## diamond cubic Si, S$_\text{Si}$–N$_\text{i}$ pair, Cs-symmetric defect, net charge +1
r²SCAN results
mean distance from N to 3 Si neighbours (for the defect's N, 64-site cell, one k-point): 1.731 Å
mean distance from S to 3 Si neighbours (for the defect's S, 64-site cell, one k-point): 2.320 Å
net spin moment: 0 μB